Calculated properties

[AM05] K2ZrPoO6 (space group #225): G_VRH = 91.87 GPa, Hill-averaged Young's modulus = 217.5 GPa, elastic stiffness c11 = 293.7 GPa, elastic stiffness c12 = 25.05 GPa, elastic stiffness c44 = 70.94 GPa, Poisson's ratio (Hill) = 0.184
[PBEsol] SnSiO3 (space group #160) (remark: doubtful): G_VRH = 77.98 GPa, Hill-averaged Young's modulus = 204.4 GPa, Poisson's ratio (Hill) = 0.311, aggregate compressional wave velocity VP = 6.611 km s⁻¹, transverse acoustic velocity vT in polycrystalline form = 3.464 km s⁻¹, Debye temperature ΘD from the average sound velocity = 536.2 K
[PET-OMat-S (machine-learned potential)] Ti4Co3 (space group #148): G_VRH = 46.59 GPa, Hill-averaged Young's modulus = 126.2 GPa, elastic stiffness c11 = 211.6 GPa, elastic stiffness c12 = 115.4 GPa, elastic stiffness c13 = 109.8 GPa, elastic stiffness c33 = 206.9 GPa
[r²SCAN] WFeIr2 (space group #123), using the NbFeIr2 cell parameters (remark: doubtful): G_VRH = 148.2 GPa, Hill-averaged Young's modulus = 374.3 GPa, elastic stiffness c11 = 382.3 GPa, elastic stiffness c12 = 182.1 GPa, elastic stiffness c13 = 195.6 GPa, elastic stiffness c33 = 471.1 GPa
[SevenNet-l3i5 (machine-learned potential)] Hf2ZrNbO8 (space group #12): G_VRH = 75.09 GPa, Hill-averaged Young's modulus = 201.3 GPa, Poisson's ratio (Hill) = 0.340, aggregate compressional wave velocity VP = 6.543 km s⁻¹, transverse acoustic velocity vT in polycrystalline form = 3.219 km s⁻¹, Debye temperature ΘD from the average sound velocity = 460.3 K
[PBEsol] Zr5FeZn4 (space group #123): G_VRH = 36.79 GPa, Hill-averaged Young's modulus = 100.4 GPa, elastic stiffness c11 = 169.2 GPa, elastic stiffness c12 = 100.6 GPa, elastic stiffness c13 = 104.4 GPa, elastic stiffness c33 = 153.3 GPa
[MACE-MPA-0 (machine-learned potential)] NiAu5 (space group #10): G_VRH = 27.59 GPa, Hill-averaged Young's modulus = 77.69 GPa, Poisson's ratio (Hill) = 0.408, aggregate compressional wave velocity VP = 3.223 km s⁻¹, transverse acoustic velocity vT in polycrystalline form = 1.271 km s⁻¹, Debye temperature ΘD from the average sound velocity = 167.1 K
[GFN1-xTB (tight binding)] Pt7Pb (space group #225), using the Pt7Ge cell parameters: G_VRH = 17.14 GPa, Hill-averaged Young's modulus = 50.26 GPa, elastic stiffness c11 = 279.3 GPa, elastic stiffness c12 = 232.8 GPa, elastic stiffness c44 = 13.95 GPa, Poisson's ratio (Hill) = 0.466
[SevenNet-l3i5 (machine-learned potential)] Sc2FeCo3 (space group R-3m): G_VRH = 33.13 GPa, Hill-averaged Young's modulus = 90.06 GPa, elastic stiffness c11 = 163.3 GPa, elastic stiffness c12 = 87.62 GPa, elastic stiffness c13 = 70.59 GPa, elastic stiffness c33 = 175.8 GPa
[MACE-MPA-0 (machine-learned potential)] InB4P4Sb (space group Imm2): G_VRH = 34.68 GPa, Hill-averaged Young's modulus = 94.26 GPa, Poisson's ratio (Hill) = 0.359, Vickers hardness HV from an empirical formula = 5.236 GPa, aggregate compressional wave velocity VP = 6.004 km s⁻¹, transverse acoustic velocity vT in polycrystalline form = 2.815 km s⁻¹
[SevenNet-l3i5 (machine-learned potential)] Nb4MoSi3 (space group I4/mcm): G_VRH = 77.94 GPa, Hill-averaged Young's modulus = 205.5 GPa, elastic stiffness c11 = 333.9 GPa, elastic stiffness c12 = 112.7 GPa, elastic stiffness c13 = 133.8 GPa, elastic stiffness c33 = 270.2 GPa
[MACE-MPA-0 (machine-learned potential)] BaIr2Tl5 (space group #71): G_VRH = 14.32 GPa, Hill-averaged Young's modulus = 38.99 GPa, Poisson's ratio (Hill) = 0.361, aggregate compressional wave velocity VP = 2.350 km s⁻¹, transverse acoustic velocity vT in polycrystalline form = 1.096 km s⁻¹, Debye temperature ΘD from the average sound velocity = 122.7 K
[PET-OMat-S (machine-learned potential)] NiPd3 (space group #65): G_VRH = 53.71 GPa, Hill-averaged Young's modulus = 145.1 GPa, Poisson's ratio (Hill) = 0.351, aggregate compressional wave velocity VP = 4.616 km s⁻¹, transverse acoustic velocity vT in polycrystalline form = 2.214 km s⁻¹, Debye temperature ΘD from the average sound velocity = 305.2 K
[MACE-MPA-0 (machine-learned potential)] Sc2In3YSb6 (space group P3m1): G_VRH = 20.38 GPa, Hill-averaged Young's modulus = 53.93 GPa, elastic stiffness c11 = 77.07 GPa, elastic stiffness c12 = 30.88 GPa, elastic stiffness c13 = 42.43 GPa, elastic stiffness c33 = 72.58 GPa
[HSE06] Au5NiAs (space group P4/mmm) (remark: doubtful): G_VRH = 22.12 GPa, Hill-averaged Young's modulus = 62.48 GPa, Poisson's ratio (Hill) = 0.412, aggregate compressional wave velocity VP = 3.144 km s⁻¹, transverse acoustic velocity vT in polycrystalline form = 1.216 km s⁻¹, Debye temperature ΘD from the average sound velocity = 157.4 K
[PBEsol] CsLi2Br3 (space group #115): G_VRH = 8.56 GPa, Hill-averaged Young's modulus = 22.31 GPa, elastic stiffness c11 = 31.90 GPa, elastic stiffness c12 = 9.67 GPa, elastic stiffness c13 = 15.63 GPa